According to DFT (r2SCAN), ScIn5 in Cmmm has a width of hyperbolic range of 0.00 eV and a mean interband ε2 from 800 to 2500 nm of 75. At the DFT (r2SCAN) level, intermetallic BaInSn₄ in Immm shows a width of hyperbolic range of 0.00 eV and a mean interband ε2 from 800 to 2500 nm of 53. According to DFT (r2SCAN), intermetallic Ti₆IrCu in I4/mmm has a width of hyperbolic range of 0.00 eV and a mean interband ε2 from 800 to 2500 nm of 52. At the DFT (r2SCAN) level, the manganese platinum germanide MnPt₅Ge in P4/mmm shows a width of hyperbolic range of 0.00 eV and a mean interband ε2 from 800 to 2500 nm of 29. At the DFT (r2SCAN) level, LaPd2Au3 in P6/mmm shows a width of hyperbolic range of 0.00 eV and a mean interband ε2 from 800 to 2500 nm of 56. At the DFT (r2SCAN) level, intermetallic ScMg₂In₅ in I4/mmm shows a width of hyperbolic range of 0.00 eV and a mean interband ε2 from 800 to 2500 nm of 56. At the DFT (r2SCAN) level, Mg5In4 in I4/mmm shows a width of hyperbolic range of 0.00 eV and a mean interband ε2 from 800 to 2500 nm of 67. At the DFT (r2SCAN) level, Ba2PtCuZn6 in R-3m shows a width of hyperbolic range of 0.00 eV and a mean interband ε2 from 800 to 2500 nm of 43. According to DFT (r2SCAN), Mg2Pd6Cu in P42/mnm has a width of hyperbolic range of 0.00 eV and a mean interband ε2 from 800 to 2500 nm of 44. According to DFT (r2SCAN), the nickel aluminum silicide Ni₄AlSi in Pmc2₁ has a width of hyperbolic range of 0.00 eV and a mean interband ε2 from 800 to 2500 nm of 54. At the DFT (r2SCAN) level, intermetallic Mg₅Pt₂ in Ibam shows a width of hyperbolic range of 0.00 eV and a mean interband ε2 from 800 to 2500 nm of 31. According to DFT (r2SCAN), intermetallic Ag₈In₂Ga₃ in P2/m has a width of hyperbolic range of 0.00 eV and a mean interband ε2 from 800 to 2500 nm of 59. According to DFT (r2SCAN), the palladium platinum selenide Pd₂PtSe₄ in Imma has a width of hyperbolic range of 0.00 eV and a mean interband ε2 from 800 to 2500 nm of 29. At the DFT (r2SCAN) level, LaMg9Ni3 in C2/m shows a width of hyperbolic range of 0.00 eV and a mean interband ε2 from 800 to 2500 nm of 46. According to r²SCAN+rVV10, Sr4YS5 in I4/m has a width of hyperbolic range of 0.00 eV and a mean interband ε2 from 800 to 2500 nm of 0.98. According to DFT (r2SCAN), MgPt2Zn in P4/mmm has a width of hyperbolic range of 0.00 eV and a mean interband ε2 from 800 to 2500 nm of 24. According to DFT (r2SCAN), Zr₅GeBi₃ in P6₃/mcm has a width of hyperbolic range of 0.00 eV and a mean interband ε2 from 800 to 2500 nm of 45. At the DFT (r2SCAN) level, intermetallic NbVMo in I4mm shows a width of hyperbolic range of 0.00 eV and a mean interband ε2 from 800 to 2500 nm of 50. According to DFT (r2SCAN), Ca2Mg3Zn4 in C2/m has a width of hyperbolic range of 0.00 eV and a mean interband ε2 from 800 to 2500 nm of 51. At the DFT (r2SCAN) level, intermetallic Er₂CoGa₈ in P4/mmm shows a width of hyperbolic range of 0.00 eV and a mean interband ε2 from 800 to 2500 nm of 38. According to DFT (r2SCAN), CaMg3Zn in P21/m has a width of hyperbolic range of 0.00 eV and a mean interband ε2 from 800 to 2500 nm of 47. According to DFT (r2SCAN), Ca2Pd2Si in C2/c has a width of hyperbolic range of 0.00 eV and a mean interband ε2 from 800 to 2500 nm of 25. According to DFT (r2SCAN), the strontium palladium silicide SrPd₆Si₄ in P-6m2 has a width of hyperbolic range of 0.00 eV and a mean interband ε2 from 800 to 2500 nm of 41. At the DFT (r2SCAN) level, intermetallic LaNi₄Al in P-6m2 shows a width of hyperbolic range of 0.00 eV and a mean interband ε2 from 800 to 2500 nm of 48.